{"compound": "SrMg2P2O8", "space_group": "P-3", "method": "HSE12s", "theoretical smallest valence-to-conduction band gap at the same k-point [eV]": 7.002}